DFT results

Sr5Se4Te (#87), arsenic substitutional on selenium (As(Se)), 1/16 substitution; r²SCAN+D4; calculated widest band gap in the vicinity of the Fermi level: 1.577 eV; calculated ε(lowest unoccupied) − ε(highest occupied): 0.469 eV